Calculations on 4H-silicon carbide(101̄0) (8.0 Å layer with hydrogen surface passivation) with PBEsol yield an ionization energy of 5.00 eV. Calculations on a free-standing 2D crystal of trigonal Ga2 Se1 Te1 [#156] (thickness of 3 layers) with HSEsol (remark: doubtful) yield an ionization energy of 5.85 eV. With PBE+D3, we obtain for the (11-20) surface of GaAlN2 [P3m1] (7.9 Å film) an ionization energy of 5.68 eV. Calculations on orthorhombic magnesium germanium nitride(100) (5.5 Å thick) with PBEsol yield an ionization energy of 4.98 eV. Calculations on trigonal Al1 In2 Sb3(112̄0) [#156] (4.5 Å thick) with r2SCAN yield an ionization energy of 5.14 eV. With HSE06@PBE, we obtain for the (100) surface of ZrO2 [P42/nmc] (3.6 Å film) an ionization energy of 7.29 eV. With PBEsol, we obtain for a free-standing 2D crystal of trigonal As1 Br1 Pt1 [#156] (thickness of 3 layers) (remark: doubtful) an ionization energy of 4.23 eV. With HSE06@PBE, we obtain for orthorhombic Ge2 Si1(001) [#63] (9.9 Å layer with hydrogen surface passivation) an ionization energy of 4.70 eV.